Computed values

Task: estimate the r2SCAN result for the (010) surface plane of CoNiAs (cobalt nickel arsenide) in Pnma, no. 62 (3.5 Å slab).
Answer: mean nearest-neighbour distance 2.337 Å, film thickness measured between the outermost atomic centers 2.356 Å and minimum nearest-neighbour distance 2.328 Å

Q: What does r2SCAN give for Pd at the Pt position (Pd_Pt) in intermetallic RhPt3 in Pm-3m, no. 221 (3.7% Pd doping)?
A: The DOS within ~0.4 eV of EF is 1.553 states/eV per atom.

Q: What does PBEsol give for intermetallic Hf4Mn3Ir in Pmmm, no. 47?
A: The mean atomic volume is 15.7 Å^3/atom.

Q: What does GAM give for Cd2Ge2P3As in C2?
A: The mh* (harmonic average over directions) is 0.147 m_0.

Task: estimate the HSE06 result for the neutral Hg vacancy (V_Hg) (site 3 of 4) in Mg2Hg4Se3Te3 in P1, no. 1 (relative to the pure elements, supercell of 36 atoms) (remark: doubtful: it includes the strain energy of another functional's geometry).
Answer: E_form 2.60 eV

Task: estimate the r²SCAN+SOC result for intermetallic Hf2RhAu3 in P4mm, no. 99.
Answer: DOS within ~0.2 eV of EF 0.420 states/eV per atom

Q: What does HISS give for a neutral Zr-on-Ti antisite in a sheet of ZrTi3Te8 (36-atom cell) (remark: doubtful: this k-mesh is coarse for a metal)?
A: The vacuum work function is 4.85 eV.

Task: estimate the r²SCAN+rVV10 result for the (10-10) surface of WRu5 in P-62m (8.2 Å film).
Answer: vacuum work function 4.49 eV